First-principles data

H-terminated Ge(100)-(2×1) (one H per dimer atom), etch step (*Ge)GeH3 + *Ge-H → *Ge + *Ge + GeH4(g) (GeH4 leaving, with a neighbour's H; once the site has reacted with 2 H2), 1.28 nm² surface cell; r2SCAN+rVV10; Ge-H distance at the transition state (a bond that the reaction forms) 1.59 Å; Ge-H distance at the transition state (a bond that the reaction breaks) 1.89 Å; Ge-Ge distance at the transition state (a bond that the reaction breaks) 3.40 Å